Simulation summary

K2NiH5 in P4/mmm, (112) surface, no spin | r2SCAN meta-GGA | E_surf: 0.3 J m⁻²
(101) Cu1 Fe2 Ge2 surface in Pmma | r2SCAN meta-GGA | E_surf: 1.5 J m⁻²
(111) Cs1 N2 V1 surface in Fd3̄m | r2SCAN meta-GGA | E_surf: 1.1 J m⁻²
(331) α-lithium magnesium nitride surface in F4̄3m | r2SCAN meta-GGA (remark: may be polar) | E_surf: 1.4 J m⁻²
(0001) Co1 Zn3 surface in P6₃/mmc | r2SCAN meta-GGA | E_surf: 1.1 J m⁻²
(111) L12 TiCo₃ surface | r2SCAN meta-GGA | E_surf: 2.4 J m⁻²
Cu3PSe4 in Pmn21, (110) surface | r2SCAN meta-GGA | E_surf: 0.2 J m⁻²
LaTi2Pd2 in C2/m, (100) surface | r2SCAN meta-GGA | E_surf: 1.3 J m⁻²
InO(OH) in Pmn21, (120) surface | r2SCAN meta-GGA | E_surf: 1.0 J m⁻²
(303̄1) Dy1 In1 Mg1 surface in P6̄2m | r2SCAN meta-GGA | E_surf: 1.2 J m⁻²
(110) Cd3 Se4 Te1 Zn2 surface in Imm2 | r2SCAN+rVV10 | E_surf: 0.6 J m⁻²
(101) Lu6 Ni2 Sn1 surface in Immm, spin-unpolarized | r2SCAN meta-GGA | E_surf: 1.2 J m⁻²